{"compound": "CeLiNF2", "space_group": "Cmcm", "method": "r2SCAN+rVV10", "average volume per atom [Å3/atom]": 12}